DFT results

1. Si₆CSn₃Ge₂ in C2, #5: WC (remark: doubtful: it includes the strain energy of another functional's geometry) heat of formation 0.24 eV per atom
2. MnFeAl₂ in I4̄m2, #119, (100)-oriented surface, thickness t = 5.4 Å: TASK density of states within about 0.2 eV of the Fermi energy 0.482 states/eV per atom, spin polarisation in the vicinity of the Fermi level -42.77 %, max. atomic spin moment m_s 3.931 Bohr magnetons
3. IrAl₃ in P6₃/mmc, #194, Cd at the Ir position, x_Cd = 5.56%: r²SCAN (remark: doubtful: the cells may differ in a second way, such as a distortion that only some of them made, so their differences needn't come from the stated change) density of states within about 0.4 eV of the Fermi energy 0.161 states/eV per atom
4. TaW3Se6Te2 in P3m1, As substituting for Te (next to 3 Ta), 1 in 6: PET-MAD-S 1.6 (machine-learned potential) (remark: doubtful: it includes the strain energy of another functional's geometry) substitutional energy 0.48 eV
5. RbKFe₂Se₄ in C2, #5: HSE a-axis lattice constant 7.577 Å, b 12.11 Å, length of lattice vector c 5.810 Å
6. NbRh₅Si in P4/mmm, #123, neutral Si-on-Rh antisite defect (11-fold site), 28-atom supercell: HSEsol density of states within about 0.4 eV of the Fermi energy 0.477 states/eV per atom
7. tetragonal CeNbO₄, (001)-oriented surface, thickness t = 5.6 Å: GGA-PBEsol surface energy γ 0.74 J/m^2
8. Pd₈Cu₃ in C2/m, #12, Zn at the Cu position (next to 1 Cu and 11 Pd), 1 out of 9: vdW-DF-cx density of states within about 0.4 eV of the Fermi energy 1.188 states/eV per atom
9. WCo₅Al₄ in P4/mmm, #123: HSE calculated energy band gap 0.00 eV
10. AgAuS in P2₁/m, #11: SG4 calculated HOMO-LUMO energy gap ΔE_HL 0.192 eV
11. Cd₄Se₃Te in R3m, #160, (112̄0)-oriented surface, thickness t = 10.9 Å: HSE surface energy γ 0.27 J/m^2
12. MgB2F8 in C2/m, sheet, 2 layers: LDA calculated smallest direct gap 7.825 eV
13. RuSeTe in P213: HSE calculated smallest direct gap 1.498 eV
14. AlAsO₄ in P2₁, #4: optPBE-vdW calculated smallest direct gap 4.325 eV
15. Ag₅AuGe₂ in Amm2, #38: GGA-PBEsol mean atomic volume 16.8 Å³/atom
16. CsMnBr₃ in P6₃/mmc, #194, (101̄0)-oriented surface, thickness t = 6.5 Å: r²SCAN (remark: not the ground state) net magnetization 1.00 Bohr magnetons per atom